Simulation summary

TiNb2As (P1, no. 1), neutral niobium vacancy (VNb) (14-fold site), cell size N_atoms = 32 | GGA-PBEsol (remark: doubtful: it relaxed to a cell whose proportions differ from the given one's by over 8%) | average DOS within approximately ±0.4 eV of the Fermi level 0.873 states/eV per atom